First-principles data

Task: estimate the PW91 result for the (11-20) surface of InGaAl3As5 (space group R3m) (8.2 Å film).
Answer: electron affinity 3.94 eV

Q: What does PBEsol give for a (100) film of ZnO (about 11 Å thick, with Cd for the outermost Zn)?
A: The electron affinity is 4.93 eV.

Q: What does r2SCAN give for a neutral N vacancy (next to 6 Ti) in HfZrTi4N6 (space group P-1) (24-atom cell, from the pure elements)?
A: The formation energy is 3.08 eV.

Task: estimate the PBE result for delta′-NbN(11-20) surface (4.4 Å film).
Answer: electron work function 3.62 eV
Measurements on NbN (phase not stated) find a work function of 3.92 eV.

Task: estimate the SCAN result for MgZnCd2O4 (magnesium zinc cadmium oxide) (space group Amm2, no. 38).
Answer: formation energy per atom -1.70 eV atom⁻¹

Q: What does PBEsol give for a neutral O vacancy (site 4 of 5) in SiO2 (space group C2) (36-atom cell, O-rich)?
A: The formation energy is 5.82 eV.

Task: estimate the GFN1-xTB (tight binding) result for chlorine at the selenium position (next to 1 Nb and 2 W) in NbWS2Se2 (space group Pmm2, no. 25) (12.5% Cl).
Answer: density of electronic states g(E) within roughly 0.4 eV on either side of the Fermi level 0.452 states/eV per atom

Task: estimate the PBE+D3 result for Mg2InGa3O8 (magnesium indium gallium oxide) (space group R-3m, no. 166).
Answer: average volume per atom 11.3 Å^3/atom